When an isolated pair of neutral Na and Os atoms (lowest electronic state found, the interaction energy over the bare nuclei's repulsion) is calculated with scalar-relativistic r²SCAN (remark: not checked against measurements), the Coulomb screening function at an internuclear distance of 0.6 Å is 0.0332, the Coulomb screening function at an internuclear distance of 0.7 Å is 0.0225 and the Coulomb screening function at an internuclear distance of 0.8 Å is 0.0158. We ran scalar-relativistic r²SCAN on the Kr–Kr pair (neutral atoms, isolated) (lowest electronic state found, the interaction energy over the bare nuclei's repulsion) (remark: this method missed its lab check on noble gases' repulsion below 80 eV) and found that its Coulomb screening function at an internuclear distance of 0.3 Å is 0.133, its Coulomb screening function at an internuclear distance of 0.35 Å is 0.105, its Coulomb screening function at an internuclear distance of 0.4 Å is 0.0836, its Coulomb screening function at an internuclear distance of 0.45 Å is 0.0674, its Coulomb screening function at an internuclear distance of 0.5 Å is 0.0558 and its Coulomb screening function at an internuclear distance of 0.6 Å is 0.0369. When a single gas-phase pair of neutral Si and Rb atoms (lowest electronic state found, the interaction energy over the bare nuclei's repulsion) is calculated with scalar-relativistic r²SCAN (remark: not checked against measurements), the Coulomb screening function at an internuclear distance of 1.8 Å is 0.00133, the Coulomb screening function at an internuclear distance of 2 Å is 0.000695, the Coulomb screening function at an internuclear distance of 2.2 Å is 0.000306, the Coulomb screening function at an internuclear distance of 2.4 Å is -0.000100 and the Coulomb screening function at an internuclear distance of 2.6 Å is -0.000389. We ran scalar-relativistic r²SCAN on a single gas-phase pair of neutral V and Ta atoms (lowest electronic state found, the interaction energy over the bare nuclei's repulsion) (remark: not checked against measurements; r2SCAN's free V atom has a configuration that isn't the lowest in CCSD(T); lacks spin-orbit coupling, which matters here) and found that its Coulomb screening function at an internuclear distance of 1.6 Å is 6.11e-05, its Coulomb screening function at an internuclear distance of 1.8 Å is -0.000162 and its Coulomb screening function at an internuclear distance of 2 Å is -0.000219. When an isolated pair of neutral S and V atoms (lowest electronic state found, the interaction energy over the bare nuclei's repulsion) is calculated with scalar-relativistic r²SCAN (remark: not checked against measurements; r2SCAN's free V atom has a configuration that isn't the lowest in CCSD(T)), the Coulomb screening function at an internuclear distance of 0.8 Å is 0.0271, the Coulomb screening function at an internuclear distance of 0.9 Å is 0.0183, the Coulomb screening function at an internuclear distance of 1 Å is 0.0124, the Coulomb screening function at an internuclear distance of 1.1 Å is 0.00863, the Coulomb screening function at an internuclear distance of 1.2 Å is 0.00595 and the Coulomb screening function at an internuclear distance of 1.3 Å is 0.00382. When a single gas-phase pair of neutral F and Zn atoms (lowest electronic state found, the interaction energy over the bare nuclei's repulsion) is calculated with scalar-relativistic r²SCAN (remark: not checked against measurements), the Coulomb screening function at an internuclear distance of 0.15 Å is 0.353, the Coulomb screening function at an internuclear distance of 0.2 Å is 0.268, the Coulomb screening function at an internuclear distance of 0.25 Å is 0.211, the Coulomb screening function at an internuclear distance of 0.3 Å is 0.171, the Coulomb screening function at an internuclear distance of 0.35 Å is 0.134 and the Coulomb screening function at an internuclear distance of 0.4 Å is 0.105. When an isolated pair of neutral Zr and Xe atoms (lowest electronic state found, the interaction energy over the bare nuclei's repulsion) is calculated with scalar-relativistic r²SCAN (remark: not checked against measurements; r2SCAN's free Zr atom has a configuration that isn't the lowest in CCSD(T)), the Coulomb screening function at an internuclear distance of 3 Å is -1.87e-07 and the Coulomb screening function at an internuclear distance of 3.25 Å is -7.57e-06. When the Cu–Cu pair (neutral atoms, isolated) (lowest electronic state found, the interaction energy over the bare nuclei's repulsion) is calculated with scalar-relativistic r²SCAN (remark: not checked against measurements), the Coulomb screening function at an internuclear distance of 0.25 Å is 0.182, the Coulomb screening function at an internuclear distance of 0.3 Å is 0.141, the Coulomb screening function at an internuclear distance of 0.35 Å is 0.113, the Coulomb screening function at an internuclear distance of 0.4 Å is 0.0868, the Coulomb screening function at an internuclear distance of 0.45 Å is 0.0669 and the Coulomb screening function at an internuclear distance of 0.5 Å is 0.0524.